DFT results

| Crystal | Symmetry | Functional | Remark | Mixing energy relative to HfZr₃O₈ and HfTi₃O₈ in the P4̄m2 structure [meV/atom] |
|---|---|---|---|---|
| HfZrTi2O8 | P-4m2 | PET-MAD-S 1.6 (machine-learned potential) | doubtful: the cell and its end members may not have kept one structure | 31.93 |